DFT results

PBEsol on HSE06 geometries run on hexagonal La2O3 [P-3m1], Si on La's site next to a vacancy of O, charge 0, spin 1/2, on the O site with 4 La at a mean 2.39 Å, about Cs symmetry, nucleus: O with 4 La at 2.36 to 2.41 Å, 4.66 Å from the atom with the most spin (remark: this charge is never the stable one; the sign means little, as η is near 1) finished: quadrupole coupling eQVzz/h of ¹⁷O = -0.60 MHz
r²SCAN run on gallium(III) arsenide [F-43m, cubic], interstitial F at the perfect screw dislocation, Burgers vector 1/2⟨110⟩, line along ⟨110⟩, core structure: glide set, reconstructed with a double period, one defect per 16.0 Å of line finished: distance from F to its nearest atom (in the bulk, charge -1) = 2.30 Å, Löwdin charge of F (in the bulk, charge -1) = -0.52 e
r2SCAN ΔSCF on r2SCAN+rVV10 geometries run on (101) surface of α-cristobalite SiO2 bearing 2.4 trimethylsiloxy and 2.4 OH groups per square nanometer, N atom (in a molecule with no bond to the surface; bonded to 2 C and Zr; one of 4 alike) of intact adsorbed Zr(NEtMe)4, 0.61 nm⁻² coverage (remark: not checked against measurements; one of several forms of this termination) finished: core-level N 1s binding-energy shift (relative to N bonded to 2 C and Zr in gaseous Zr(NEtMe)4) = -0.79 eV, initial-state part of the N 1s shift (relative to N bonded to 2 C and Zr in gaseous Zr(NEtMe)4) = -0.10 eV, final-state (screening) part of the N 1s shift (relative to N bonded to 2 C and Zr in gaseous Zr(NEtMe)4) = -0.69 eV
r2SCAN+rVV10 run on Si0.75Ge0.25(001)-2×1 (clean), band of the antisymmetric As-H stretch of AsH2 bonded to Si (one mode per cell) at the reacting site after the step AsH3(g) → AsH2* + H* (at the two atoms of one dimer (bare Si and bare Si)), simulation cell of 2.4 nm² (remark: not checked against measurements; the product may have lower forms) finished: infrared intensity (per cell, field normal to the surface) = 3.3 km/mol
r²SCAN run on molybdenum [Im-3m, cubic], substitutional Cu-P pair (both on Mo sites), separated by 4.45 Å, their lattice sites by 4.46 Å, 2 host atoms adjacent to both, 108-site supercell (remark: this method missed its lab check on indium's pairs in Cu and Ag; may not be converged with the k-mesh) finished: binding energy (positive if they attract) = 0.016 eV
r2SCAN+rVV10//rev-vdW-DF2 run on CH3Cl adsorbed on Al/Ru-terminated RuAl(110) (remark: the same calculation in rev-vdW-DF2 missed its lab check on binding energies; the slab's lower magnetic state isn't used) finished: harmonic free energy of adsorption at 10 Pa (200 °C) = 0.30 eV, harmonic free energy of adsorption at 10 Pa (300 °C) = 0.52 eV, harmonic free energy of adsorption at 10 Pa (400 °C) = 0.73 eV
HSE06 run on theta-Al2O3 [C2/m], Ga on Al's site next to Si on Al's site, charge 0, spin 1/2, on the Al site with 4 O at a mean 1.77 Å and the Al site with 4 O at a mean 1.77 Å, about C1 symmetry, nucleus: Si with 4 O at 1.66 to 1.72 Å, part of the defect and with the most spin (remark: this charge is never the stable one; the isotropic part lacks core polarization) finished: isotropic ²⁹Si hyperfine coupling a = -346 MHz, axial ²⁹Si hyperfine coupling b (A∥ = a + 2b) = -23.7 MHz
HISS run on zinc-blende ZnSe [F-43m], Sn on Zn's site, net spin 1 μB at charge +1 and 0 μB at charge 0 finished: mass-weighted displacement ΔQ between the charge states (+1/0) = 3.10 amu^½ Å, largest displacement of an atom between the charge states (+1/0) = 0.16 Å